Calculated properties

Q: What does rev-vdW-DF2 give for the elementary step CH₃CH₂OH* → CH₃CH₂O* + H* on C₂H₅-covered Ru(0001) with 4.9 preadsorbed C₂H₅ per nm² (1.02 nm² surface supercell) (remark: this method missed its lab check on clean surfaces' barriers; the layer has a lower arrangement that the search missed; the layer rearranges into a lower form than its reference; the search may have missed a lower arrangement of the layer)?
A: The forward activation barrier from the adsorbed reactant is 0.46 eV, the reverse activation energy relative to the separately adsorbed products is 0.93 eV and the change in transition-state energy from the clean surface, with both energies relative to the gas is -0.05 eV.

Task: estimate the optB88-vdW//rev-vdW-DF2 result for the elementary step N₂O* → NO* + N* on CH₂CHCH₂-covered Ir(111) with 2.9 preadsorbed CH₂CHCH₂ per nm² (1.03 nm² surface supercell) (remark: the same calculation in rev-vdW-DF2 missed its lab check on clean surfaces' barriers; the barrier may be far too high, as the path may not begin at the reactant's lowest pose).
Answer: forward activation barrier from the adsorbed reactant 0.84 eV, reverse activation energy relative to the separately adsorbed products 1.88 eV, E_TS − E(gas-phase reactant) -0.15 eV and change in transition-state energy from the clean surface, with both energies relative to the gas 0.06 eV

Q: What does RPBE//rev-vdW-DF2 give for Rh(CH₂CHCH₂)₃* → Rh(CH₂CHCH₂)₂* + CH₂CHCH₂* on CO-precovered Rh(211) (7.3 CO/nm²) (1.78 nm² surface supercell) (remark: an adsorbed state may be short-lived; the reactant is unbound in this method, so this means little)?
A: The forward activation barrier from the adsorbed reactant is 0.06 eV.

Task: estimate the rev-vdW-DF2 result for the reaction Mo((CH3)3CN)2(N(CH3)2)2* → Mo((CH3)3CN)2(CH3NCH2)(N(CH3)2)* + H* on Mo(321) precovered with 7.8 H per nm² (1.67 nm² surface supercell) (remark: this method missed its lab check on clean surfaces' barriers).
Answer: forward activation barrier from the adsorbed reactant 0.71 eV and E_TS − E(gas-phase reactant) -3.41 eV